With HISS, we obtain for the hydrogen-carbon pair (H_i–C_O) in HZO (No. 7) (O position, neighbour shell 2 Hf + 2 Zr averaging 2.19 Å, spin moment 1 μB at q = -2, 0 μB at q = -3, metastable at q = -2) (remark: one charge is never the lowest (negative U); the host also self-traps holes; such values missed their lab check) a FWHM at 0 K of the luminescence from hole capture by a centre of charge -3 of 0.51 eV.

With HSE, we obtain for substitutional gold on the aluminum site in aluminum nitride (M_tot = 3 μ_B at q = +1, M_tot = 2 μ_B at q = 0) (remark: such values missed their lab check) a free-to-bound emission linewidth at 0 K (electron capture in charge state +1) of 0.40 eV and a FWHM at 0 K of the luminescence from hole capture by a centre of charge 0 of 0.41 eV.

With r²SCAN, we obtain for the vacancy-lanthanum pair (V_O–La_Al) in alpha-alumina (M_tot = 0 μ_B at q = 0, M_tot = 1 μ_B at q = -1) (remark: such values missed their lab check) a FWHM at 0 K of the luminescence from hole capture by a centre of charge -1 of 0.64 eV.

Calculations on a phosphorus vacancy in gallium phosphide (M_tot = 0 μ_B at q = +3, M_tot = 1 μ_B at q = +2) with HISS (remark: one charge is never the lowest (negative U); such values missed their lab check) yield a free-to-bound emission linewidth at 0 K (electron capture in charge state +3) of 0.15 eV.

With DD-r2SCAN, we obtain for substitutional manganese on the silicon site in 3C-silicon carbide (No. 216) (M_tot = 3 μ_B at q = 0, M_tot = 4 μ_B at q = -1) (remark: such values missed their lab check) a FWHM at 0 K of the luminescence from hole capture by a centre of charge -1 of 0.36 eV.

Calculations on the vacancy-phosphorus pair (V_Si–P_Si) in zinc-blende SiGe (ordered-alloy cell, N↑ − N↓ equivalent to 1 μB with defect charge 0 and 2 μB with defect charge -1) with HSE (remark: the spin is unsure; the same atoms are lower as another defect; such values missed their lab check) yield a free-to-bound emission linewidth at 0 K (electron capture in charge state 0) of 0.09 eV and a FWHM at 0 K of the luminescence from hole capture by a centre of charge -1 of 0.05 eV.

With HISS, we obtain for the lanthanum-carbon pair (La_Hf–C_O) in monoclinic hafnium oxide (No. 14) (O sublattice position coordinated by 3 Hf atoms, mean separation 2.08 Å, total spin magnetization 1 μB (charge state +2), 2 μB (charge state +1), metastable state of the +2 defect) (remark: it has rearranged away from the named sites; one charge is never the lowest (negative U); the host also self-traps holes; such values missed their lab check) a FWHM at 0 K of the luminescence from hole capture by a centre of charge +1 of 0.55 eV.

Calculations on interstitial H in cubic Y2O3 (Ia-3) (net spin 1 μB at charge 0 and 0 μB at charge -1, in a metastable form at charge 0) with HISS (remark: one charge is never the lowest (negative U); the host also self-traps holes; such values missed their lab check) yield a FWHM at 0 K of the luminescence from hole capture by a centre of charge -1 of 0.54 eV.